{"compound": "gaseous SbH2⁻", "system": "singlet, anion of: antimony dihydride", "method": "ωB97X-D3(BJ)", "Hirshfeld charge on the Sb atom [e]": -0.74, "Hirshfeld charge on each H atom [e]": -0.13}
{"compound": "C replacing Si at the coincidence interface between Si-terminated CoSi2(111) and Si-terminated 3C-SiC(111)", "system": "1 solute per 1.10 nm², 9:13 surface unit cell match, twist angle 13.9°, SiC strain 1.5% and 1.5%", "method": "DFT (r2SCAN)", "remark": "not checked against measurements; an idealized interface, with no sites tried inside the SiC; includes a transfer of charge that parted faces wouldn't have", "free-surface segregation energy from a substitutional site in bulk CoSi2 (negative if bound) (solute on the SiC fracture surface) [eV]": -1.00}
{"compound": "non-crystalline InGaZnO4 with 6.9 surface OH per nm²", "system": "reaction O-Hf(NMe2)3* + H2O → O-Hf(NMe2)2(OH)* + HNMe2 (co-reactant's ligand exchange; following O-H* + Hf(NMe2)4 → O-Hf(NMe2)3* + HNMe2; the grafted Hf is bonded to one O and one OH of the surface), lateral cell area of 1.16 nm²", "method": "rev-vdW-DF2//r²SCAN+rVV10", "remark": "not checked against measurements; one patch of a glass that a learned potential made; other bonds change too", "reaction energy (from the separated reactants to the separated products) [eV]": -0.88, "reaction energy (from the separated reactants to the adsorbed products, before desorption) [eV]": -1.62, "desorption energy of the gaseous product [eV]": 0.74}
{"compound": "CF4/W(110) adsorption system", "method": "r²SCAN+rVV10//rev-vdW-DF2", "remark": "the same calculation in rev-vdW-DF2 missed its lab check", "adsorption energy (negative if bound) [eV]": -0.21, "formation energy (against HF(g), CH4(g) and H2(g)) [eV]": 2.32}
{"compound": "adsorbate-free amorphous HfO2", "system": "reaction Hf(hfac)* + Hhfac(g) → Hf(hfac)2* + H* (on O) at a top Hf atom (originally bonded to 5 O), A = 1.19 nm² per surface cell", "method": "r²SCAN+rVV10", "remark": "not checked against measurements; a state may be metastable; crowded by its periodic images; one patch of a glass that a learned potential made", "reaction energy of the ligand's uptake [eV]": -1.48}
{"compound": "cubic CoSi2 (cobalt disilicide)", "space_group": "Fm-3m", "system": "substrate-free layer, 3.1 nm thick, parallel to the (100) plane, 23 atomic layers thick, Si-terminated top and bottom, current in the [011] direction at 300 K, site-projected within atomic spheres", "method": "DFT (r2SCAN)", "share of the ballistic conductance carried by surface states (over 75% of their weight within 5 Å of the surface) [%]": 16}
{"compound": "dimerized Ge(100)-(2×1) slab with one Ge–OH and one Ge–H bond per dimer (all Ge–OH on the same side of the row)", "system": "band of the Hf-O stretch of O bonded to Ge and Hf (mixed with the Ge-O stretch of O bonded to Ge and Hf; one mode per cell) at the reacting site after the step O-H* + HfCl4 → O-HfCl3* + HCl, A_cell = 1.3 nm²", "method": "DFT (PBEsol)", "remark": "the product may have lower forms", "mean length of the stretching bonds [Å]": 1.904}
{"compound": "reaction CuI* → Cu* + I* on Al-terminated θ-CuAl2(001) precovered with 10.9 Al per nm²", "system": "lateral cell area: 1.46 nm²", "method": "rev-vdW-DF2", "remark": "this method missed its lab check on clean surfaces' barriers; an adsorbed state may be short-lived; it may split as it lands; the saddle has no imaginary mode on a rigid slab", "activation barrier from the adsorbed reactant [eV]": 0.17}
{"compound": "N at the (11-23)[1-100] symmetric tilt boundary in hexagonal close-packed Ru", "system": "interstitially segregated, 1.21 solute atoms per square nanometre", "method": "DFT (r2SCAN)", "shortest N-Ru distance [Å]": 1.98, "Bader charge of the N solute [e]": -1.05, "expansion normal to the boundary, relative to the clean one [Å]": 0.07}
{"compound": "α-cristobalite SiO2(101) with 4.9 Q³ silanols/nm²", "system": "C atom (in C3H9O3Si; bonded to 3 H and Si; one of 2 alike) of the adsorbed product of the step O-SiMe3* + O3 → O-SiMe2(OOOMe)* (earlier: SiMe3(NMe2) binds at O-H and loses NMe2 as HNMe2), at a coverage of 0.61/nm²", "method": "HSE06 ΔSCF on r²SCAN+rVV10 geometries", "remark": "its lab check passed, but had no case like this; the product may have lower forms", "core-level C 1s binding energy (from the vacuum level of the adsorbate-free surface, calibrated to one measured line) [eV]": 289.90}
{"compound": "amorphous gallium zinc oxide with an atomic Ga:Zn ratio of 1:5", "system": "O vacancy (charge +1; the missing O was bonded to 5 Zn; nearest metals Zn at 2.2 Å, Zn at 2.2 Å, Zn at 2.3 Å, Zn at 2.4 Å and Zn at 2.7 Å)", "method": "LAK on r²SCAN geometries", "remark": "not checked against measurements; a learned potential made the glass; it may ionize in a larger cell; this form is never the stable one in HSE06", "standard deviation of the whole ESR pattern from In, Ga and H hyperfine splittings [mT]": 2.2, "standard deviation of the whole ESR pattern from In, Ga and H hyperfine splittings (without the nucleus that adds most) [mT]": 1.2, "participation ratio of the spin (as a share of a cell of about 150 atoms)": 0.083}
{"compound": "non-crystalline TiO2 with 4.1 surface OH groups per square nanometer", "system": "inhibitor layer of butylphosphonic acid (bound by BuPO3H2 + OH* → PC4H10O3* + H2O), slab cell with a surface area of 1.46 nm²", "method": "ωB97M-V//r²SCAN+rVV10", "remark": "r2SCAN+rVV10 missed its lab check on layers' densities and losses; one patch of a glass that a learned potential made", "saturation coverage (until sites run out or further molecules gain over 1.1 eV less than the first) [molecules per nm²]": 3.4}
{"compound": "vacancy-compensated Al-doped Pca2₁ HfO2, Al on 6.25% of cation sites and vacancies on 1.56% of O sites", "system": "zero external stress, one special quasi-random Hf30Al2O63 cell, domain-wall-free switching with interchange of the spacer and polar layers", "method": "r²SCAN+rVV10", "remark": "another path to the same state is lower", "volume per cation site (at the transition state) [Å³]": 34.65, "calculated band gap (at the transition state) [eV]": 4.13}
{"compound": "gas-phase reaction Ge(OMe)4 + NH3 → Ge(NH2)(OMe)3 + MeOH", "method": "PBE0-D3(BJ)", "remark": "not checked against measurements; the barrier from the reactants' complex may be much higher", "activation enthalpy at 298 K (one step, from separated reactants) [kJ/mol]": 58.5, "activation entropy at 298 K and 1 bar (one step, from separated reactants) [J/(mol K)]": -163}
{"compound": "dissociation of adsorbed CH3CHCH2 into adsorbed CH3CHCH and H on Mo/N-terminated β-Mo2N(001)", "method": "r²SCAN+rVV10//rev-vdW-DF2", "remark": "not checked against measurements", "reaction energy (each species adsorbed separately) [eV]": -0.07}
{"compound": "Si2N2O in non-crystalline form", "system": "one triplet O2 molecule, energetically preferred site in one glass model, centered 2.31 Å from the nearest atom of the unperturbed network, closest approach O–O at 2.48 Å", "method": "r²SCAN+rVV10", "remark": "not checked against measurements; a learned potential made the glass; the search can miss sites where the gas takes an electron or reacts", "solution energy (from the free gas, negative if bound) [eV]": 0.46, "zero-point correction to the solution energy [eV]": 0.05}
{"compound": "gaseous SnMe3(NHMe)", "system": "name: trimethyl(methylamido)tin", "method": "ωB97M-V//ωB97X-D3(BJ)", "remark": "not checked against measurements; the ion is at best metastable", "adiabatic electron affinity [eV]": -0.58, "anion vertical detachment energy [eV]": 0.83}
{"compound": "cubic TaC (tantalum carbide)", "space_group": "Fm-3m", "system": "V_C–B complex, nearest neighbors of B: 6 Ta", "method": "RPBE on rescaled r²SCAN geometries", "remark": "not checked against measurements", "binding energy of interstitial B to the vacancy (positive if they attract, without zero-point energy) [eV]": 4.18, "binding energy of interstitial B to the vacancy (positive if they attract, with zero-point energy from r2SCAN) [eV]": 4.18}
{"compound": "polar orthorhombic (Pca21) HfO2 with La on 6.25% of the cation sites and Ta on 6.25% of the cation sites", "system": "(001) film, +2% biaxial strain, Hf28La2Ta2O64 SQS cell, single domain, axis 1 = long axis, axis 3 ∥ P (fluorite reference)", "method": "DFT (r2SCAN)", "remark": "not checked against measurements", "elastic constant C11 [GPa]": 78, "elastic constant C22 [GPa]": 331, "elastic constant C33 [GPa]": 331, "elastic constant C23 [GPa]": 89, "elastic constant C13 [GPa]": 7, "elastic constant C12 [GPa]": 4}
{"compound": "single Ti atom on free-standing ML 1T-PtSe2 with a top-bottom Se vacancy pair at the shortest possible separation", "method": "r²SCAN+rVV10", "remark": "this method missed its lab check; a lower state that displaces an atom of the sheet isn't counted", "binding energy (at its deepest site, against the free atom, positive if bound) [eV]": 6.43, "energy relative to bulk Ti (at its deepest site) [eV]": -1.56}
{"compound": "interstitial S in the subsurface of Ni/Si-terminated NiSi(111)", "system": "axes b < a < c, 1.3 S atoms/nm², most stable site 2.15 to 4.3 Å deep", "method": "rev-vdW-DF2", "remark": "this method missed its lab check on pure metals; a host atom moved far off its site; metastable, as a structure with a displaced host atom lies over 1 eV lower", "absorption energy (S taken from gaseous H2S minus H2, negative if exothermic) [eV]": 3.11, "energy relative to S on the surface [eV]": 4.48}
{"compound": "Si(C2H3O2)(OH)3(aq) + H2O = Si(C2H3O2)(OH)4⁻ + H⁺", "system": "ligand, in any protonation state: acetate", "method": "LC-ωPBE-D3(BJ)/SMD//B3LYP-D4 with no outer waters and a literature proton hydration energy", "remark": "the same calculation in ωB97M-V/SMD missed its lab check; the method's mean absolute error on like measurements is 4.1 log units", "pKa at 25 °C": 10.7}
{"compound": "gas-phase reaction Al(CH3CH(CH3)O)(N(CH3)2)2 → AlH(N(CH3)2)2 + CH3C(CH3)O", "method": "PBE0-D3(BJ)", "remark": "not checked against measurements", "reaction enthalpy at 298 K [kJ/mol]": 173.5, "reaction entropy at 298 K and 1 bar [J/(mol K)]": 180}
{"compound": "the gas-phase dissociative electron attachment e⁻ + La(OMe)2 → La(OMe) + OCH3⁻", "method": "CCSD(T)//ωB97X-D3(BJ)", "remark": "not checked against measurements", "thermochemical threshold energy at 0 K [eV]": 3.02}
{"compound": "I/Ir(111) with 11.8 I atoms nm⁻² adsorbed on the originally clean surface", "system": "reaction HI(g) → I(surface) + 1/2 H2(g), A = 0.76 nm² per surface cell", "method": "rev-vdW-DF2//r²SCAN+rVV10", "remark": "r2SCAN+rVV10 missed its lab check; a rebuilt layer, which a real surface needn't reach", "mean reaction energy (from zero up to this coverage) [eV]": -0.91}
{"compound": "HF attack on a GaF2(H2O)-OGa(OH)2(H2O) cluster representing Ga2O3 with Ga–O bond rupture in aqueous medium", "system": "microsolvated by 3 extra waters, 1 mol/L etchant, metal binds the entering ligand first", "method": "PBE0-D3(BJ)/SMD//B3LYP-D4", "remark": "this method missed its lab check; includes the metal's uptake of water; the metal may hold too few waters; forms with a further bridge, which can be much lower, were left out", "Gibbs energy of the reactant complex relative to the separated reactants (25 °C) [kJ/mol]": -11.9, "Gibbs energy of the first transition state relative to the separated reactants (Ga-F forms and H transfer, 25 °C) [kJ/mol]": 1.0, "Gibbs energy of the intermediate relative to the separated reactants (with the bond whole and a new group other than water on the metal, 25 °C) [kJ/mol]": -24.1, "Gibbs energy of the second transition state relative to the separated reactants (Ga-O breaks, 25 °C) [kJ/mol]": -0.7, "Gibbs energy of the product complex relative to the separated reactants (25 °C) [kJ/mol]": -19.6}
{"compound": "gaseous Pt(MeCp)Me", "system": "name: methyl(methylcyclopentadienyl)platinum", "method": "B2GP-PLYP-D3(BJ)//ωB97X-D3(BJ)", "remark": "not checked against measurements; a ground state's spin is unsure", "vertical ionization energy [eV]": 7.45, "adiabatic ionization energy [eV]": 6.87, "vertical electron affinity [eV]": 0.86, "adiabatic electron affinity (the anion is rearranged) [eV]": 1.35}
{"compound": "clean Ag(111)", "system": "ordered monolayer of the phosphonic acid C18H39O3P (R-PO(OH)2 → RPO3H* + ½ H2, R = octadecyl), packing density 3.47 molecules/nm², 1 per supercell", "method": "BEEF-vdW on rev-vdW-DF2 geometries", "remark": "not checked against measurements", "reaction energy per molecule (from the uncoated surface and the gas, negative if favourable) [eV]": -1.92, "work function of the uncoated surface [eV]": 4.68}
{"compound": "Xe + Lu system (two neutral atoms in free space)", "system": "pair energy minus the sum of the isolated-atom energies, lowest state found", "method": "scalar-relativistic CCSD(T)", "remark": "not checked against measurements", "interaction energy (1.3 Å apart) [eV]": 96.12, "interaction energy (1.4 Å apart) [eV]": 67.52, "interaction energy (1.5 Å apart) [eV]": 47.92, "interaction energy (1.6 Å apart) [eV]": 33.95, "interaction energy (1.8 Å apart) [eV]": 17.39, "interaction energy (2 Å apart) [eV]": 9.056}
{"compound": "cubic Ta (tantalum)", "space_group": "Im-3m", "system": "uniaxial strain ε_zz, z ⊥ (111), ε_xx = ε_yy = ε_xy = 0", "method": "DFT (r2SCAN)", "remark": "not checked against measurements; approximate; only a few wavevectors were tested", "true stress at the first instability (by a soft phonon) [GPa]": 32.1, "engineering tensile strain at the first instability [%]": 24.0}
{"compound": "am-Ga2O3", "system": "Ga atom (bonded to 4 O; 2.72 Å from the defect) at interstitial H (charge -1; as H on metal; nearest metals Ga at 1.6 Å, Ga at 2.0 Å, Ga at 2.7 Å, Ga at 2.8 Å and Ga at 3.2 Å)", "method": "LAK on r²SCAN geometries", "remark": "such values missed their lab check; a learned potential made the glass; usually not the lowest form at this charge", "quadrupole coupling C_Q of ⁷¹Ga [MHz]": -22.1}
{"compound": "first transition state in the aqueous cleavage of the Si-N bond of Si(NHSiH3)2(OH)-NHSiH3 (a cluster model of silicon nitride) by two HF", "system": "3 further explicit waters, etchant at 1 mol/L, its parts already together, associative path; at this point: Si-F forms and H transfer", "method": "ωB97M-V/SMD//B3LYP-D4", "Si-N Wiberg bond order (bond to the leaving group)": 0.54, "intrinsic atomic orbital charge on the central Si [e]": 1.80, "intrinsic atomic orbital charge on the leaving N [e]": -0.95, "Si-F Wiberg bond order (forming bond)": 0.10}